{"formula": "Mn4NiSn4", "sg": "P4/mcc", "xc": "r2SCAN", "density [g/cm³]": 6.66, "cohesive energy [eV/atom]": 3.38, "states at Fermi level [per eV per atom]": 0.305}